Simulation summary

Within PET-OMat-S (machine-learned potential), B substituting for Si (site 4 of 4) in SnSi4Ge5 (Cm) (1 in 12) is found to have an energy of substitution of 0.7 eV.

Sb substituting for Si in NiSi2 (Fm-3m) (1 in 16) was studied in DFT-PBEsol (remark: doubtful: it includes the strain energy of another functional's geometry), where its energy of substitution equals 1.8 eV.

The Cl_S defect in Cd4Se3S (P-43m) (1 in 4) was studied in DFT (LDA) (remark: doubtful: it includes the strain energy of another functional's geometry), where its energy of substitution equals 0.5 eV.

Within DFT (LDA), the In_Ti defect in TiMoS2Te2 (P3m1) (1 in 4) (remark: doubtful: it includes the strain energy of another functional's geometry) is found to have an energy of substitution of 3.0 eV.

Within DFT (r2SCAN), the P_O defect (site 3 of 4) in zinc metasilicate (Imm2) (1 in 30) is found to have an energy of substitution of 6.3 eV.

Within DFT (r2SCAN), P substituting for C in MgCNi3 (Pm-3m) (1 in 8) (remark: doubtful: it includes the strain energy of another functional's geometry) is found to have an energy of substitution of -0.8 eV.

The In_W defect in NbWS2Te2 (P-6m2) (1 in 4) was studied in LAK (remark: doubtful: it includes the strain energy of another functional's geometry), where its energy of substitution equals 2.3 eV.

Within PW91, the Ga_Si defect (next to 4 C) in Si4C3Ge (Pm) (1 in 16) (remark: doubtful: it includes the strain energy of another functional's geometry) is found to have an energy of substitution of -0.7 eV.

Within PBE+D3(BJ), Nb substituting for Hf in 1T-HfSe2 (P-3m1) (1 in 9) is found to have an energy of substitution of 2.0 eV.

Within PBE+D3(BJ), the Te_P defect in wurtzite boron phosphide (1 in 18) (remark: doubtful: it includes the strain energy of another functional's geometry) is found to have an energy of substitution of 3.8 eV.

Within DFT (LDA), the Se_P defect (site 1 of 2) in niobium phosphide (Imm2) (under +0.75% of biaxial strain in the (100) plane, 1 in 18) (remark: doubtful: it includes the strain energy of another functional's geometry) is found to have an energy of substitution of 0.5 eV.

Within DFT (r2SCAN), the As_Te defect (site 2 of 3) in PtSTe (Cm) (1 in 12) (remark: doubtful: it includes the strain energy of another functional's geometry) is found to have an energy of substitution of -0.1 eV.

Ga substituting for Sb in rock-salt SnSb (Fm-3m) (1 in 16) was studied in DFT-PBEsol, where its energy of substitution equals 0.4 eV.

The Si_Sb defect (site 1 of 5) in Ga4AlSb5 (Cm) (1 in 15) was studied in DFT (LDA) (remark: doubtful: it includes the strain energy of another functional's geometry), where its energy of substitution equals 0.6 eV.

Within r2SCAN+D3(BJ), the Y_Zr defect (site 1 of 2) in HfZr3O8 (I-42m) (1 in 12) (remark: doubtful: it includes the strain energy of another functional's geometry) is found to have an energy of substitution of 2.6 eV.

Within SevenNet-l3i5 (machine-learned potential), the In_Si defect in 3C-silicon carbide (F-43m) (1 in 16) is found to have an energy of substitution of 3.2 eV.